Calculations on B at the Σ19 (116)[1-10] symmetric tilt grain boundary in bcc Mo (1.63 solute atoms per nm²) with DFT-r2SCAN (remark: this method missed its lab check) yield an impurity segregation energy at its preferred segregation site, relative to its preferred site in bulk molybdenum (negative if bound) of -3.41 eV.